Calculated properties

According to r²SCAN, Sn$_{2}$Cu(001) (Pnma) (t$_{film}$ = 11.7 Å) has a work function of 4.57 eV. At the HSE06 level, the neutral S self-interstitial (S$_\text{i}$) in Zn$_{4}$CdSSe$_{4}$ (I$\bar{4}$m2) (30-atom host supercell) shows a calculated widest gap near the Fermi level of 2.008 eV and a calculated gap between filled and empty levels of 2.008 eV. According to BEEF-vdW, GaIr$_{2}$Sr$_{2}$Si (P4mm) has a calculated band gap of 0.00 eV. At the r2SCAN+SOC level, SnSc$_{5}$Te$_{5}$(100) (C2/m) (t$_{film}$ = 18.4 Å) shows a work function of 3.84 eV. At the GLLB-SC level, Pb$_{2}$SrTe$_{2}$Se (C2) shows an electron effective mass of 0.23 electron masses. At the HSE06 level, Zn$_{4}$Ca$_{3}$(010) (Immm) (t$_{film}$ = 11.1 Å) shows a density of states within about 0.2 eV of the Fermi level of 0.543 states/eV per atom. According to r²SCAN, a neutral In vacancy defect (Vac$_\text{In}$) (site 2 of 2) in GaIn$_{6}$Ca (P4/mmm) (32-atom host supercell) has a mean outward shift of the defect site's first shell of neighbours of -0.077 Å and a largest shift of a host atom of 0.227 Å. According to vdW-DF3-opt2, a Sn atom occupying a Bi lattice site (Sn$_\text{Bi}$) (site 3 of 3) in Bi$_{3}$ScSb$_{2}$Te$_{9}$ (P3m1) (substituted fraction x = 1/9) (remark: doubtful: it includes the strain energy of another functional's geometry) has a substitution energy of -0.01 eV. According to PBEsol, VTi$_{2}$Si$_{2}$Ge (Cmmm) has a density of states within about 0.2 eV of the Fermi level of 0.611 states/eV per atom, a shear modulus (Hill average) of 50.61 GPa, a Young's modulus (Hill average) of 136.3 GPa, a Poisson's ratio (Hill average) of 0.346, a longitudinal speed of sound in a polycrystal of 6.300 km/s and a transverse speed of sound in a polycrystal of 3.054 km/s. According to r2SCAN+D3(BJ), MoW$_{3}$S$_{2}$Se$_{4}$Te$_{2}$ (P3m1) has a lattice constant a of 3.318 Å and a lattice constant c of 26.35 Å. At the PBEsol level, a neutral O interstitial in B-Ta2O5 (C2/c) (28-atom cell, Ta-rich) shows a formation energy of 5.63 eV. According to DSH, Mg substituting for Ba in Ba2LaTaO6 (R-3) (25% Mg) has a calculated widest gap near the Fermi level of 6.303 eV and a calculated gap between filled and empty levels of 6.303 eV. At the r²SCAN level, ZrTaW2C4 (P21/m) shows a volume of 11.2 Å³ per atom. At the vdW-DF level, Al$_{2}$In$_{4}$Sr$_{3}$ (C2/m) shows a density of states within about 0.2 eV of the Fermi level of 0.416 states/eV per atom. At the r²SCAN level, Zn$_{3}$Be$_{2}$SSe$_{4}$(010) (Cm) (t$_{film}$ = 3.8 Å) shows an electron affinity of 2.78 eV. According to HSE06, ZnTl$_{2}$F$_{4}$(001) (I4/mmm) (t$_{film}$ = 20.7 Å) has an electron affinity of 1.76 eV.